DFT results

Compound	Symmetry	System	Method	Remark	Result
Pb2Fe2OS2F2	I4/mmm	-3% biaxial strain in the (001) plane	r2SCAN meta-GGA	doubtful: the run may have ended in a false, metastable or unconverged electronic or spin state	density of states N(E) averaged over approximately E$_F$ ± 0.2 eV 0.222 states/eV per atom; near-E$_F$ spin polarization -97.26 %
LaGd$_3$Y$_4$Bi$_4$	C2/m	-	DFT (PBEsol)	-	K$_0$ 60 GPa
Sc6TaSbO2	Fm-3m	-	HSE06 hybrid DFT	-	lowest optical-branch frequency at the BZ center (negative for an imaginary mode) 64.07 cm⁻¹
SrAuGaN	P4/nmm	-	v2-sregTM	doubtful	density of states N(E) averaged over approximately E$_F$ ± 0.2 eV 0.268 states/eV per atom